Calculated properties

1. tetragonal SnO, interstitial carbon atom (C_i): HSE06 (remark: this charge state isn't settled) C–O nearest-neighbour bond length for charge +2 1.28 angstrom, C–Sn nearest-neighbour bond length for charge -2 2.04 angstrom
2. cubic Dy2O3 [Ia-3, No. 206], interstitial carbon atom (C_i): r2SCAN (remark: this charge state isn't settled) C–O nearest-neighbour bond length for charge +4 1.29 angstrom, C–O nearest-neighbour bond length for charge +3 1.36 angstrom, C–O nearest-neighbour bond length for charge +2 1.31 angstrom, C–O nearest-neighbour bond length for charge 0 1.31 angstrom
3. HfZrO4 [Cmmm], C on Zr's site: DD-RSH-CAM C–O nearest-neighbour bond length for charge +4 1.28 angstrom, off-center distance of the C dopant, charge state +4 1.24 angstrom, C–O nearest-neighbour bond length for charge +1 1.28 angstrom, off-center distance of the C dopant, charge state +1 1.25 angstrom, C–O nearest-neighbour bond length for charge 0 1.28 angstrom, off-center distance of the C dopant, charge state 0 1.25 angstrom
4. tetragonal ZrO2 [P4_2/nmc, No. 137], interstitial carbon atom (C_i): DD-RSH-CAM C–O nearest-neighbour bond length for charge +4 1.35 angstrom, C–O nearest-neighbour bond length for charge +2 1.27 angstrom, C–O nearest-neighbour bond length for charge 0 1.42 angstrom
5. cubic SrTiO3 [Pm-3m], C on Ti's site: DD-RSH-CAM C–O nearest-neighbour bond length for charge +4 1.26 angstrom, off-center distance of the C dopant, charge state +4 1.07 angstrom, C–O nearest-neighbour bond length for charge 0 1.27 angstrom, off-center distance of the C dopant, charge state 0 1.04 angstrom
6. anatase TiO2 [I41/amd], interstitial C: r2SCAN C–O nearest-neighbour bond length for charge +4 1.28 angstrom, C–O nearest-neighbour bond length for charge 0 1.23 angstrom
7. o-HfO2 [Pca2_1, No. 29], carbon-for-hafnium substitution (C_Hf): HSE06 C–O nearest-neighbour bond length for charge 0 1.26 angstrom, off-center distance of the C dopant, charge state 0 1.26 angstrom, C–O nearest-neighbour bond length for charge -2 1.29 angstrom, off-center distance of the C dopant, charge state -2 1.63 angstrom, C–O nearest-neighbour bond length for charge -3 1.36 angstrom, off-center distance of the C dopant, charge state -3 1.57 angstrom
8. cubic Sc2O3, interstitial carbon atom (C_i): DD-RSH-CAM C–O nearest-neighbour bond length for charge +4 1.25 angstrom, C–O nearest-neighbour bond length for charge +2 1.28 angstrom, C–O nearest-neighbour bond length for charge +1 1.39 angstrom, C–O nearest-neighbour bond length for charge 0 1.46 angstrom